Within r²SCAN+rVV10, cubic NbTi2 (#227) is found to have a volume per atom of 17.5 Å³ per atom.

Within TASK, cubic BaKSb (#216) is found to have an electron band mass of 1.32 m0.